{"formula": "short-circuited TaN(111)/wz-Al₀.₇₅Y₀.₂₅N(0001)/TaN(111) heterostructure with each electrode terminated by its N plane", "case": "monodomain film with 8 cation planes and abrupt contacts, minority cation ordered in zigzag chains, mismatch taken up by straining the rocksalt TaN, contact at the head end of P", "xc": "r2SCAN+rVV10", "remark": "not checked against measurements; the electrode is strained by up to 7.8%; an electrode reconstructed", "areal density of Al(film)–Ta(electrode) contacts [per nm²]": 8.1, "d_min(Al_film–Ta_electrode) [Å]": 3.39, "average contact length d_avg from aluminum in the film to tantalum in the electrode [Å]": 3.43, "areal density of Y(film)–Ta(electrode) contacts [per nm²]": 8.1, "d_min(Y_film–Ta_electrode) [Å]": 3.54, "average contact length d_avg from yttrium in the film to tantalum in the electrode [Å]": 3.64}